Simulation summary

When Cd3NiO4 (I4mm) is calculated with r²SCAN+rVV10, the theoretical bandgap energy is 0.20 eV. When VN (P63mc) (on the lattice of MoN) is calculated with PBEsol, the D(E) averaged from about 0.4 eV below to about 0.4 eV above EF is 0.547 states/eV per atom.